Computed values

At the SevenNet-0 (machine-learned potential) level, Mg2CdZnO4 (P3m1) (P3m1 order with 10% unlike pairs) shows an energy relative to the P3m1 order with 20% unlike pairs of 6.450 meV/atom.
At the Stillinger-Weber (force field) level, Zn4S2SeTe (#156) (P3m1 ordering, 40% unlike pairs) shows an energy relative to the P3m1 order with 20% unlike pairs of 3.451 meV/atom.